Computed values

* sulvanite Cu3VS4 (space group P-43m): r²SCAN+D4 (remark: the highest of several) wavenumber of the LO mode at the zone centre 461 cm^-1
* 1T-S2Zr (space group P-3m1): DFT-LDA (remark: the highest of several in any direction) wavenumber of the LO mode at the zone centre 347 cm^-1
* α-Mn3O4: revPBE+D3 (remark: D3 may have made this false; the highest of several in any direction) wavenumber of the LO mode at the zone centre 620 cm^-1
* wurtzite OZn: r²SCAN0 (remark: the highest of several in any direction) wavenumber of the LO mode at the zone centre 611 cm^-1 [measured: zone-centre LO phonon = 590 cm⁻¹ (wurtzite, single crystal, 298 K, E1, Raman scattering)]
* tetragonal FeO4Sb2 (space group P42/mbc): revPBE (remark: the highest of several in any direction) wavenumber of the LO mode at the zone centre 650 cm^-1
* rock-salt AgF (space group Fm-3m): revPBE+D3 (remark: the same as its TO mode, since it is a metal in this method) wavenumber of the LO mode at the zone centre 178 cm^-1 [measured: zone-centre LO phonon = 9.6 THz (NaCl structure)]
* trippkeite As2CuO4: DFT (PBE) (remark: the highest of several in any direction) wavenumber of the LO mode at the zone centre 722 cm^-1
* orthorhombic Al2O12W3: HSE06+D3 (remark: D3 may have made this false; the highest of several in any direction) wavenumber of the LO mode at the zone centre 1091 cm^-1
* cubic O3SrTi: PBE+D3 (remark: the highest of several) wavenumber of the LO mode at the zone centre 757 cm^-1
* ZnCo2O4 (space group Fd-3m): r²SCAN0 (remark: the highest of several) wavenumber of the LO mode at the zone centre 778 cm^-1
* AgBiBr6Cs2 double perovskite: r²SCAN+D4 (remark: the highest of several) wavenumber of the LO mode at the zone centre 178 cm^-1
* SbSeI (space group Pnma): r²SCAN+D3 (remark: the highest of several in any direction) wavenumber of the LO mode at the zone centre 224 cm^-1
* delafossite LaCuO2 (space group R-3m): r²SCAN+D3 (remark: the highest of several in any direction) wavenumber of the LO mode at the zone centre 708 cm^-1
* ilmenite-type NiO3Ti: DFT (PBEsol) (remark: the highest of several in any direction) wavenumber of the LO mode at the zone centre 677 cm^-1
* wurtzite GaN (space group P63mc): r²SCAN+rVV10 (remark: the highest of several in any direction) wavenumber of the LO mode at the zone centre 745 cm^-1 [measured: zone-centre LO phonon = 741 cm⁻¹ (E1, Raman)]
* monoclinic lithium vanadium oxide (LiV3O8) (space group P21/m): BLYP (remark: the highest of several in any direction) wavenumber of the LO mode at the zone centre 1010 cm^-1
* xenotime O4PY: revPBE (remark: the highest of several in any direction) wavenumber of the LO mode at the zone centre 1120 cm^-1
* zircon-type HoO4P: DFT (PBEsol) (remark: the highest of several in any direction) wavenumber of the LO mode at the zone centre 1164 cm^-1
* rutile O2Sn: r2SCAN meta-GGA (remark: the highest of several in any direction) wavenumber of the LO mode at the zone centre 743 cm^-1
* cubic cadmium oxide (CdO) (space group Fm-3m): optB86b-vdW (remark: the same as its TO mode, since it is a metal in this method) wavenumber of the LO mode at the zone centre 254 cm^-1 [measured: zone-centre LO phonon = 65.5 meV]
* chalcopyrite AgGaS2 (space group I-42d): r2SCAN meta-GGA (remark: the highest of several in any direction) wavenumber of the LO mode at the zone centre 390 cm^-1
* WOCl4 (space group I4): PBE+U (remark: the highest of several in any direction) wavenumber of the LO mode at the zone centre 882 cm^-1
* anatase TiO2 (space group I41/amd): revPBE+D3 (remark: the highest of several in any direction) wavenumber of the LO mode at the zone centre 843 cm^-1
* trigonal CaH2O2 (space group P-3m1): HSE06 hybrid DFT (remark: the highest of several in any direction) wavenumber of the LO mode at the zone centre 3884 cm^-1